DFT results

* YCo3Ir2 in P6/mmm, No. 191: DFT-LDA (remark: doubtful: it includes the strain energy of another functional's geometry) YCo5–YIr5 mixing energy (P6/mmm endmembers as reference) 20.22 meV atom⁻¹